Simulation summary

orthorhombic PdAs2 (Pnnm, #58), non-spin-polarized by r²SCAN+rVV10 => density 7.62 g/cm³, cohesive energy 3.85 eV/atom, states at Fermi level 0.249 per eV per atom [expt.: PdAs2 (pyrite, Pa-3): density 7.94 g/cm³ (298 K)]
Bi2Te2O7 (C2/m) by r²SCAN => density 7.04 g/cm³, energy above competing phases 52 meV/atom, cohesive energy 3.81 eV/atom
tetragonal LaAu3Al4 (P4/mmm, #123) by r²SCAN => density 8.76 g/cm³, energy above competing phases 0 meV/atom, cohesive energy 4.26 eV/atom, states at Fermi level 0.43 per eV per atom
tetragonal BaCuFeO3 (P4/nmm, #129) by r²SCAN+U => density 5.95 g/cm³, energy above competing phases 42 meV/atom
Co3Au (Pccm) by r²SCAN => largest atomic moment 2.08 μB, magnetisation 1.34 T, size of the spin polarisation at Fermi level 67 %, lead of parallel spins over the best other order 25 meV per magnetic atom
triclinic C21N (P-1, #2) by r²SCAN+rVV10 => shear modulus 122 GPa, Young's modulus 293 GPa
Zn3MnVN4 (Cmc21) by r²SCAN => calculated band gap 0.00 eV
Cu3CdAs4 (I-42m) by r²SCAN+rVV10 => volume 20.8 Å³/atom